DFT results

DFT (r2SCAN) predicts that a Zn atom (neighbours O at 1.94, 2.00 and 2.09 Å; H at 1.53 Å; nearest metal Ga at 3.02 Å; 1.53 Å from the defect) at an O vacancy holding two H (charge 0; as two H on metals; the missing O was bonded to 1 In, 1 Ga and 1 Zn; nearest metals Ga at 1.8 Å, Zn at 1.9 Å, In at 2.2 Å, Ga at 3.2 Å and Ga at 3.5 Å) in amorphous multicomponent oxide with In, Ga and Zn cations in a mole ratio of 3:2:1 (remark: not checked against measurements; a learned potential made the glass; with the core hole its sign may differ) has an initial-state contribution to the Zn 1s binding energy shift from the average over Zn atoms in the defect-free film of 0.66 eV and an initial-state contribution to the Zn 1s binding energy shift, referenced to the same atom with no defect present of 0.34 eV.

DFT (r2SCAN) gives a Zn atom (bonded to 4 O; 2.81 Å from the defect) at an O vacancy holding two H (charge +2; as one H on metal and a hydroxyl; the missing O was bonded to 2 In and 1 Zn; nearest metals Zn at 1.9 Å, In at 2.0 Å, In at 2.0 Å, In at 3.2 Å and Zn at 3.9 Å) in amorphous In-Zn oxide (In:Zn = 1:2) (remark: not checked against measurements; a learned potential made the glass; without the cell's charged background, about 0.2 eV higher per unit of positive charge; with the core hole its sign may differ) an initial-state contribution to the Zn 1s binding energy shift from the average over Zn atoms in the defect-free film of -0.04 eV and an initial-state contribution to the Zn 1s binding energy shift, referenced to the same atom with no defect present of -0.21 eV.

DFT (r2SCAN) predicts that a Zn atom (bonded to 4 O; 3.24 Å from the defect) at interstitial H (charge -1; as H on metal; nearest metals In at 1.8 Å, In at 2.1 Å, Zn at 2.2 Å, Zn at 2.4 Å and Zn at 3.2 Å) in amorphous multicomponent oxide with In, Ga and Zn cations in a mole ratio of 1:1:4 (remark: not checked against measurements; a learned potential made the glass; usually not the lowest form at this charge; without the cell's charged background, about 0.2 eV higher per unit of positive charge; with the core hole its sign may differ) has an initial-state contribution to the Zn 1s binding energy shift from the average over Zn atoms in the defect-free film of -0.07 eV and an initial-state contribution to the Zn 1s binding energy shift, referenced to the same atom with no defect present of -0.11 eV.

DFT (r2SCAN) gives a Zn atom (bonded to 4 O; 3.78 Å from the defect) at an O vacancy holding one H (charge -1; as H on metal; the missing O was bonded to 2 Ga and 1 Zn; nearest metals Zn at 1.8 Å, Ga at 1.9 Å, Ga at 2.1 Å, Zn at 2.7 Å and Ga at 3.4 Å) in a-GaZnO (Ga:Zn = 1:2) (remark: not checked against measurements; a learned potential made the glass; metals trap two of the electrons, and in HSE06 such forms are almost never as stable as charge +1; without the cell's charged background, about 0.2 eV higher per unit of positive charge; with the core hole its sign may differ) an initial-state contribution to the Zn 1s binding energy shift from the average over Zn atoms in the defect-free film of 0.43 eV and an initial-state contribution to the Zn 1s binding energy shift, referenced to the same atom with no defect present of -0.01 eV.

DFT (r2SCAN) gives a Zn atom (bonded to 4 O; 2.37 Å from the defect) at interstitial H (charge -1; as H on metal; nearest metals Zn at 1.6 Å, Zn at 2.4 Å, In at 2.7 Å, In at 3.3 Å and In at 3.4 Å) in a-InZnO (In:Zn = 2:1) (remark: not checked against measurements; a learned potential made the glass; usually not the lowest form at this charge; without the cell's charged background, about 0.2 eV higher per unit of positive charge; with the core hole its sign may differ) an initial-state contribution to the Zn 1s binding energy shift from the average over Zn atoms in the defect-free film of 0.05 eV and an initial-state contribution to the Zn 1s binding energy shift, referenced to the same atom with no defect present of -0.10 eV.

DFT (r2SCAN) gives a Zn atom (bonded to 5 O; 3.17 Å from the defect) at interstitial H (charge -1; as H on metal; nearest metals Ga at 1.6 Å, In at 1.9 Å, Zn at 2.7 Å, Zn at 3.0 Å and Ga at 3.2 Å) in amorphous multicomponent oxide with In, Ga and Zn cations in a mole ratio of 2:1:3 (remark: not checked against measurements; a learned potential made the glass; usually not the lowest form at this charge; without the cell's charged background, about 0.2 eV higher per unit of positive charge; with the core hole its sign may differ) an initial-state contribution to the Zn 1s binding energy shift from the average over Zn atoms in the defect-free film of -0.60 eV and an initial-state contribution to the Zn 1s binding energy shift, referenced to the same atom with no defect present of -0.02 eV.

DFT (r2SCAN) gives a Zn atom (bonded to 3 O; to 4 O without the defect; 3.96 Å from the defect) at interstitial H (charge -1; as a hydroxyl; nearest metals Zn at 2.4 Å, Zn at 2.5 Å, Zn at 2.5 Å, Zn at 2.6 Å and Ga at 2.8 Å) in amorphous Ga-Zn oxide (Ga:Zn = 1:5) (remark: not checked against measurements; a learned potential made the glass; metals trap two of the electrons, and in HSE06 such forms are almost never as stable as charge +1; includes a lasting rearrangement of the glass; without the cell's charged background, about 0.2 eV higher per unit of positive charge; with the core hole its sign may differ) an initial-state contribution to the Zn 1s binding energy shift from the average over Zn atoms in the defect-free film of 0.43 eV and an initial-state contribution to the Zn 1s binding energy shift, referenced to the same atom with no defect present of 0.47 eV.

DFT (r2SCAN) predicts that a Zn atom (bonded to 4 O; 3.35 Å from the defect) at an O vacancy with one H 2.5 Å away (charge +1; as H on metal; the missing O was bonded to 3 Ga; the metals nearest to the vacant site are Ga at 1.8 Å, Ga at 2.2 Å, Ga at 2.3 Å, Zn at 2.8 Å and Ga at 3.1 Å) in amorphous In-Ga-Zn oxide (In:Ga:Zn = 1:4:1) (remark: not checked against measurements; a learned potential made the glass; without the cell's charged background, about 0.2 eV higher per unit of positive charge; with the core hole its sign may differ) has an initial-state contribution to the Zn 1s binding energy shift from the average over Zn atoms in the defect-free film of 0.05 eV and an initial-state contribution to the Zn 1s binding energy shift, referenced to the same atom with no defect present of 0.18 eV.

DFT (r2SCAN) gives a Zn atom (bonded to 4 O; 3.45 Å from the defect) at an O vacancy holding one H (charge -1; as H on metal; the missing O was bonded to 3 In and 1 Zn; nearest metals Zn at 2.1 Å, In at 2.3 Å, In at 2.5 Å, In at 2.5 Å and In at 2.8 Å) in amorphous InGaZnO4 with a low mass density of 5.53 g cm⁻³ (remark: not checked against measurements; a learned potential made the glass; it may ionize in a larger cell; metals trap two of the electrons, and in HSE06 such forms are almost never as stable as charge +1; without the cell's charged background, about 0.2 eV higher per unit of positive charge; with the core hole its sign may differ) an initial-state contribution to the Zn 1s binding energy shift from the average over Zn atoms in the defect-free film of -0.18 eV and an initial-state contribution to the Zn 1s binding energy shift, referenced to the same atom with no defect present of -0.12 eV.

DFT (r2SCAN) gives a Zn atom (bonded to 4 O; 3.31 Å from the defect) at an O vacancy (charge +2; the missing O was bonded to 2 In and 2 Zn; nearest metals Zn at 2.0 Å, In at 2.4 Å, Zn at 2.6 Å, In at 2.9 Å and Zn at 3.3 Å) in a-InZnO (In:Zn = 1:5) (remark: not checked against measurements; a learned potential made the glass; without the cell's charged background, about 0.2 eV higher per unit of positive charge; with the core hole its sign may differ) an initial-state contribution to the Zn 1s binding energy shift from the average over Zn atoms in the defect-free film of 0.30 eV and an initial-state contribution to the Zn 1s binding energy shift, referenced to the same atom with no defect present of -0.19 eV.

DFT (r2SCAN) gives a Zn atom (with a share of the trapped electrons; neighbours O at 2.01, 2.10 and 2.11 Å; nearest metal Ga at 2.40 Å; 1.58 Å from the defect) at an O vacancy with one H 2.5 Å away (charge -1; as H on metal; the missing O was bonded to 2 Ga and 2 Zn; the metals nearest to the vacant site are Zn at 1.6 Å, Ga at 2.1 Å, Ga at 2.2 Å, Zn at 2.4 Å and Ga at 3.6 Å) in a-GaZnO (Ga:Zn = 2:1) (remark: not checked against measurements; a learned potential made the glass; metals trap two of the electrons; without the cell's charged background, about 0.2 eV higher per unit of positive charge; with the core hole its sign may differ) an initial-state contribution to the Zn 1s binding energy shift from the average over Zn atoms in the defect-free film of 0.64 eV and an initial-state contribution to the Zn 1s binding energy shift, referenced to the same atom with no defect present of 0.44 eV.

DFT (r2SCAN) predicts that a Zn atom (neighbours O at 1.97, 1.98 and 2.00 Å; H at 1.61 Å; nearest metal Zn at 2.82 Å; 1.61 Å from the defect) at an O vacancy holding one H (charge +1; as H on metal; the missing O was bonded to 1 In and 3 Zn; nearest metals Zn at 1.7 Å, Zn at 2.2 Å, In at 2.2 Å, Zn at 2.5 Å and Zn at 3.2 Å) in a-InZnO (In:Zn = 1:3) (remark: not checked against measurements; a learned potential made the glass; without the cell's charged background, about 0.2 eV higher per unit of positive charge; with the core hole its sign may differ) has an initial-state contribution to the Zn 1s binding energy shift from the average over Zn atoms in the defect-free film of 1.08 eV and an initial-state contribution to the Zn 1s binding energy shift, referenced to the same atom with no defect present of 0.72 eV.

DFT (r2SCAN) predicts that a Zn atom (bonded to 4 O; to 3 O without the defect; 3.88 Å from the defect) at an O vacancy with one H 2.9 Å away (charge -1; as H on metal; the missing O was bonded to 1 Ga and 2 Zn; the metals nearest to the vacant site are Ga at 1.5 Å, Zn at 1.7 Å, Zn at 1.8 Å, Zn at 2.7 Å and Ga at 3.3 Å) in amorphous multicomponent oxide with In, Ga and Zn cations in a mole ratio of 1:3:6 (remark: not checked against measurements; a learned potential made the glass; metals trap two of the electrons, and in HSE06 such forms are almost never as stable as charge +1; without the cell's charged background, about 0.2 eV higher per unit of positive charge; with the core hole its sign may differ) has an initial-state contribution to the Zn 1s binding energy shift from the average over Zn atoms in the defect-free film of -0.27 eV and an initial-state contribution to the Zn 1s binding energy shift, referenced to the same atom with no defect present of -0.71 eV.

DFT (r2SCAN) gives a Zn atom (bonded to 4 O; 3.16 Å from the defect) at interstitial H (charge -1; as H on metal; nearest metals Zn at 1.7 Å, Zn at 1.7 Å, Zn at 3.2 Å, Ga at 3.3 Å and Ga at 3.3 Å) in a-GaZnO (Ga:Zn = 1:1) (remark: not checked against measurements; a learned potential made the glass; usually not the lowest form at this charge; without the cell's charged background, about 0.2 eV higher per unit of positive charge; with the core hole its sign may differ) an initial-state contribution to the Zn 1s binding energy shift from the average over Zn atoms in the defect-free film of -0.10 eV and an initial-state contribution to the Zn 1s binding energy shift, referenced to the same atom with no defect present of 0.02 eV.

DFT (r2SCAN) predicts that a Zn atom (neighbours O at 1.89, 1.95 and 1.95 Å; H at 1.61 Å; nearest metal In at 2.88 Å; 1.61 Å from the defect) at an O vacancy holding one H (charge -1; as H on metal; the missing O was bonded to 1 In, 1 Ga and 2 Zn; nearest metals In at 1.6 Å, Ga at 1.6 Å, Zn at 2.5 Å, Ga at 2.9 Å and Zn at 2.9 Å) in amorphous multicomponent oxide with In, Ga and Zn cations in a mole ratio of 1:1:2 (remark: not checked against measurements; a learned potential made the glass; metals trap two of the electrons, and in HSE06 such forms are almost never as stable as charge +1; without the cell's charged background, about 0.2 eV higher per unit of positive charge; with the core hole its sign may differ) has an initial-state contribution to the Zn 1s binding energy shift from the average over Zn atoms in the defect-free film of -0.03 eV and an initial-state contribution to the Zn 1s binding energy shift, referenced to the same atom with no defect present of -0.01 eV.

DFT (r2SCAN) predicts that a Zn atom (bonded to 4 O; 2.82 Å from the defect) at interstitial H (charge -1; as H on metal; nearest metals In at 1.8 Å, Zn at 1.9 Å, Ga at 2.7 Å, Zn at 2.8 Å and In at 3.6 Å) in amorphous multicomponent oxide with In, Ga and Zn cations in a mole ratio of 2:1:2 (remark: not checked against measurements; a learned potential made the glass; usually not the lowest form at this charge; includes a lasting rearrangement of the glass; without the cell's charged background, about 0.2 eV higher per unit of positive charge; with the core hole its sign may differ) has an initial-state contribution to the Zn 1s binding energy shift from the average over Zn atoms in the defect-free film of 0.07 eV and an initial-state contribution to the Zn 1s binding energy shift, referenced to the same atom with no defect present of 0.14 eV.